- V₂Al₃ (001) (space group P4₁32), 10.0 Å thick film: HSEsol work function 4.25 eV
- NaTlS₃ (space group Cm), neutral sodium-on-thallium antisite, 30-atom supercell, referenced to the pure elements: DFT-HSE06 (remark: doubtful: it includes the strain energy of another functional's geometry) formation energy -1.33 eV
- ordered Nb₂CSi₀.₅Sn₀.₅ (space group P6̄m2), neutral niobium-on-silicon antisite, 32-site supercell: r²SCAN+SOC average DOS within approximately ±0.4 eV of the Fermi level 0.486 states/eV per atom
- WRu₂Al (110) (space group Fm3̄m), 4.3 Å thick film: DFT-r2SCAN average nearest-neighbor distance ⟨dNN⟩ 2.497 Å, slab thickness d between the centres of the outermost atoms 2.478 Å, closest atom–atom distance 2.441 Å
- KInTe₂ (space group I4/mcm): PET-OMat-S (machine-learned potential) K0 15 GPa
- Cu₂ZrTe₃ (space group C2/m): DFT-HSE06 calculated lowest direct band-gap energy E_dir 0.615 eV
- Y2RhPd (space group Fm-3m), (110) surface, 4.8 Å film: DFT-r2SCAN (remark: doubtful) work function 3.10 eV
- IrPTe (space group P213): DFT-r2SCAN effective mass of electrons 0.67 m₀
- Mo₃VSe₈ (space group Pmm2), substitutional sulfur impurity at the selenium site (site 2 of 4), doped with 6.25% sulfur: HSE06+D3(BJ) (remark: doubtful: the cells may differ in a second way, such as a distortion that only some of them made, so their differences needn't come from the stated change) average DOS within approximately ±0.4 eV of the Fermi level 0.165 states/eV per atom
- BaAl2Ge2 (space group I4/mmm), Ga substituting for Ge, 1 in 10: AM05 average DOS within approximately ±0.4 eV of the Fermi level 0.289 states/eV per atom
- Ti₃AuH₃ (space group Pm3̄n): DFT-r2SCAN average DOS within approximately ±0.4 eV of the Fermi level 0.464 states/eV per atom
- Hf2NiSi2 (space group C2/m): vdW-DF3-opt2 average DOS within approximately ±0.2 eV of the Fermi level 0.545 states/eV per atom